Simulation summary

- Mg on ZnS(001): r2SCAN interface energy per unit area -1.87 J/m²